DFT results

1. Ta3Sn (Pm-3n), Sb substituting for Ta, 1 in 24: r2SCAN meta-GGA lattice parameter a 5.309 angstrom, average distance from the impurity site to the 14 nearest atoms 3.148 angstrom, change in cell volume per atom 0.915 %
2. tetragonal U3Si, (101) face, 9.7 Å thick layer: MACE-MPA-0 (machine-learned potential) surface energy 1.62 J m-2
3. monoclinic Al3 In1 Se4 (Cm): r2SCAN+D3(BJ) hole effective mass m_h* harmonically averaged over directions 0.433 m₀, formation energy referenced to the P63/mmc phases of InSe and AlSe 3.422 meV atom⁻¹
4. rhombohedral Pd3 Pt1 Sr2 (R-3m): DFT (PBEsol) density of states within about 0.4 eV of the Fermi energy 0.489 states/eV per atom
5. Ga2Te5 (Cmc21), sheet, 1 layer: r2SCAN+D3(BJ) E_form -0.19 eV atom⁻¹
6. trigonal F6 Os1 Rb2 (P-3m1), neutral vacancy on the fluorine sublattice (V_{F}), pure-element reservoirs, 27-atom supercell: DFT-LDA (remark: doubtful: it includes the strain energy of another functional's geometry) energy of formation 5.52 eV
7. tetragonal Ag3 Mn1 Se4 (I-42m), (100) face, 11.7 Å thick layer: AM05 (remark: doubtful: it includes the strain energy of another functional's geometry) surface energy 0.09 J m-2
8. BaIrNiAs2 (I-4m2), neutral Ni vacancy, 25-atom cell: DFT (PBEsol) density of states within about 0.4 eV of the Fermi energy 0.744 states/eV per atom
9. monoclinic Ca3 Cu1 Pd1 (P21/m), (010) face, 8.3 Å thick layer: DFT (PBEsol) surface energy 0.80 J m-2
10. hexagonal Au7 Cu2 (P-62m), lithium substitutional on gold (Li_{Au}) (12-fold site), site fraction 1/21: DFT (PBEsol) substitution energy -1.22 eV
11. hexagonal P1 Rb1 Zn1 (P63/mmc), (11-20) face, 10.1 Å thick layer: HSE06 hybrid DFT surface energy 0.42 J m-2
12. monoclinic Cd1 Na2 S3 Se1 Si1 (Cm): HSEsol theoretical band-gap energy 3.27 eV